Computed values

compound & space group & functional & remark & κ_lat along the lowest-conductivity axis (T = 300 K, BTE, r²SCAN) [W m⁻¹ K⁻¹] & average κ_lat (r2SCAN+vdW, 300 K) [W m⁻¹ K⁻¹] \\
\hline
trigonal SnSiTe3 & P-31m, #162 & Boltzmann equation in r²SCAN+rVV10 & without scattering by electrons; metallic, and in good metals electrons carry most of the heat; the lattice part leaves out scattering by electrons, so may be too high & 0.95 & 2.1 \\